Crystal  Space group  Case  Method  Remark  Surface energy [J/m2]
Rh2ZnGe  Fm-3m  (110)-oriented surface, film 10.6 angstroms in thickness  optB88-vdW  doubtful: it includes the strain energy of another functional's geometry  1.13
Y6ZnSe5  C2/m  (010)-oriented surface, film 18.2 angstroms in thickness  PET-MAD-S 1.6 (machine-learned potential)  -  0.92
La5Ir2Zn5  C2/m  (100)-oriented surface, film 5.7 angstroms in thickness  PBEsol  -  1.02
V2WSi6  C222  (001) surface, 6.4 Å film  HSE06  doubtful: it includes the strain energy of another functional's geometry  2.40
La2PtCuGe4  Amm2  (010)-oriented surface, film 6.5 angstroms in thickness  N12  doubtful: it includes the strain energy of another functional's geometry  1.23
HfGeS  P4/nmm  (100)-oriented surface, film 9.0 angstroms in thickness  HSE06  doubtful: it includes the strain energy of another functional's geometry  1.32
IrCo2Al  P4/mmm  (110) surface, 7.4 Å film  r2SCAN+rVV10  -  2.26
Ta2Mo9  P-1  (100)-oriented surface, film 15.5 angstroms in thickness  PBEsol  -  3.57
CoAsO4  Imma  (110)-oriented surface, film 6.0 angstroms in thickness  LDA  doubtful: it includes the strain energy of another functional's geometry  1.27
SrIn2Bi  Pmmn  (100)-oriented surface, film 9.7 angstroms in thickness  PBEsol  -  0.48
KLi2Sb  Pmmn  (100)-oriented surface, film 14.2 angstroms in thickness  r2SCAN+rVV10  doubtful: it includes the strain energy of another functional's geometry  0.59
K4ZnSb2  R-3m  (11-20)-oriented surface, film 5.9 angstroms in thickness  r²SCAN  -  0.23